DFT results

Mn at the (10-13)[1-210] symmetric tilt grain boundary in hcp Ru, one solute atom per 0.67 nm² by r²SCAN (remark: not checked against measurements; the host has moments that may be an artifact) -> free-surface segregation energy from a substitutional site in bulk Ru (negative if bound) (solute at its most stable site on either fracture surface) -1.01 eV